DFT results

compound & system & method & net spin moment inside the atomic spheres of the SiF at 8.79 fs [μ_B] & net spin moment inside the atomic spheres of the SiF at 17.79 fs [μ_B] & net spin moment inside the atomic spheres of the SiF at 29.79 fs [μ_B] & net spin moment inside the atomic spheres of the SiF at 41.79 fs [μ_B] & net spin moment inside the atomic spheres of the SiF at 59.79 fs [μ_B] & net spin moment inside the atomic spheres of the SiF at 82.29 fs [μ_B] \\
\hline
Si(110), with one H on each top Si atom, then modified (H replaced by F: 7.2 per nm²) & recoil ejection of SiF from the surface, kick along the outward normal to the group SiF as a whole, which has 3 Si-Si bonds to the surface and whose Si lies 1.33 Å below the highest atom, 1.25 nm² cell at 0 K, one trajectory after a recoil of 8.874 eV & r2SCAN molecular dynamics & 0.00 & 0.00 & 0.00 & 0.00 & 0.00 & 0.01 \\